DFT results

With RPBE on r2SCAN+rVV10 geometries, we obtain for tetragonal (P4mm) BaTiO$_3$(001) sandwiched between SrO-terminated SrRuO$_3$(001) electrodes under short-circuit conditions (17 cation layers, TiO$_2$-terminated, -3% biaxial strain, cubic perovskite SrRuO$_3$ strained to match the film, abrupt interfaces, single domain) (remark: the same calculation in r2SCAN+rVV10 missed its lab check; sensitive to spin; carriers spilled into the film in r2SCAN+rVV10, so barriers and fields reflect a pinned band edge, not the interface; includes any change in the interface's bonding) a ΔΦ$_B$ for electrons (P away from electrode − P toward electrode) of 1.33 eV.
With RPBE//rev-vdW-DF2, we obtain for the surface step RhCl(PF₃)₂* + Al* → Rh(PF₃)₂* + AlCl* on the (211) face of rhodium (remark: a bond is so stretched that an adsorbate may be little more than its pieces; the barrier may be far too high, as the path may not begin at the reactant's lowest pose; only an estimate, as no saddle converged) an activation barrier from reactants adsorbed at infinite separation of 0.42 eV.